DFT results

When Hf replacing Ti (Hf_Ti) in tetragonal TiWRu3Co3 (P4mm) (1 out of 4) is calculated with DFT (r2SCAN), the DOS within ~0.4 eV of EF is 1.051 states/eV per atom. We ran DFT (r2SCAN) on Al replacing Si (Al_Si) (next to 4 Mo, 1 Si and 4 Ti) in monoclinic Ti2Mo3Si4 (P21/c) (1 out of 16) and found that its DOS within ~0.4 eV of EF is 0.646 states/eV per atom. When HfZrTa2Se8 (C2/m) is calculated with optB88-vdW, the DOS within ~0.4 eV of EF is 0.386 states/eV per atom. When Ge replacing Al (Ge_Al) (site 3 of 5) in monoclinic InAl5N4P2 (Cm) (1 out of 15) is calculated with DFT (PBEsol), the DOS within ~0.4 eV of EF is 0.060 states/eV per atom. We ran DFT (PBEsol) on a neutral O vacancy (V_O) in tetragonal AmOCl (P4/nmm) (24-atom supercell) (remark: doubtful) and found that its DOS within ~0.4 eV of EF is 1.400 states/eV per atom and its near-EF spin polarization is 100 %. We ran DFT (r2SCAN) on Se replacing S (Se_S) (4-fold site) in rhombohedral Ir3S8 (R-3) (1 out of 24) and found that its DOS within ~0.4 eV of EF is 0.250 states/eV per atom. When a neutral Ta vacancy (site 1 of 2) in Ta2NbWC2 (P3m1) (24-atom cell) is calculated with hybrid DFT (HSE06), the DOS within ~0.4 eV of EF is 0.277 states/eV per atom. When Ga substituting for Zn (site 2 of 3) in ScHf2Zn9 (C2/m) (1 in 27) is calculated with HSEsol, the DOS within ~0.4 eV of EF is 0.486 states/eV per atom.